{"compound": "hexagonal molybdenum monophosphide", "method": "GGA-PBEsol", "D(E) averaged from about 0.2 eV below to about 0.2 eV above EF [states/eV per atom]": 0.407, "average vF [10⁵ m/s]": 6.012}
{"compound": "TaZrN", "system": "thin film exposing the (100) face, ≈8-Å-thick layer", "method": "GGA-PBEsol", "D(E) averaged from about 0.2 eV below to about 0.2 eV above EF [states/eV per atom]": 0.838}